Computed values

According to r2SCAN, ScAsO<sub>3</sub> [Pnma] has a formation energy from the elements of -2.48 eV/atom.